With r2SCAN, we obtain for K2CuC2O6 (space group Fdd2) (3 GPa) a maximum distance from O to its first-shell neighbors of 1.308 angstrom and a change in cell volume of -7.981 %.
With HSE06, we obtain for Ag3InP2O8 (space group C2/m) (biaxial ε∥ = +1.5%, (001) plane) a maximum distance from O to its first-shell neighbors of 1.553 angstrom and a perpendicular strain ε⊥ along the (001) normal of -2.305 %.
With HSE06, we obtain for WSe3O12 (space group C2) (+1% uniaxial strain along [001]) a maximum distance from O to its first-shell neighbors of 1.914 angstrom and an average Poisson strain of -0.236 %.
Calculations on C10H6Br2N2O4 (space group P-1) (2 GPa) with HSE06+D3 yield a maximum distance from O to its first-shell neighbors of 1.224 angstrom and a change in cell volume of -12.53 %.
Calculations on Na2SeO4 (space group Cmcm) (-1.5% uniaxial strain along [010]) with r2SCAN yield a maximum distance from O to its first-shell neighbors of 1.664 angstrom and an average Poisson strain of 0.290 %.
Calculations on C15Bi2O15W3 (space group P-1) with r2SCAN+rVV10 yield a maximum distance from O to its first-shell neighbors of 1.151 angstrom.
With HSE06, we obtain for Li2Si3O7 (space group Pbcm) ([100] axis strained uniaxially by +0.8%) a maximum distance from O to its first-shell neighbors of 1.657 angstrom and an average Poisson strain of -0.201 %.
With r2SCAN, we obtain for pseudobrookite-type Al2TiO5 (biaxial ε∥ = +2.4%, (001) plane) a maximum distance from O to its first-shell neighbors of 2.111 angstrom and a perpendicular strain ε⊥ along the (001) normal of -1.772 %.
With PBEsol, we obtain for Li2SiO3 (space group Cmc2_1) a maximum distance from O to its first-shell neighbors of 1.694 angstrom.
Calculations on C4H8N10O8 (space group P-1) (4.5 GPa) with r2SCAN+D3(BJ) yield a maximum distance from O to its first-shell neighbors of 1.345 angstrom and a change in cell volume of -13.58 %.
Calculations on Ba2MnP2O8 (space group C2/m) (biaxial ε∥ = +1.6%, (001) plane) with HSE06 yield a maximum distance from O to its first-shell neighbors of 1.558 angstrom and a perpendicular strain ε⊥ along the (001) normal of -1.140 %.
Calculations on triclinic Ag2Mo2O7 (biaxial ε∥ = +1%, (100) plane) with HSE06 yield a maximum distance from O to its first-shell neighbors of 2.043 angstrom and a perpendicular strain ε⊥ along the (100) normal of -1.298 %.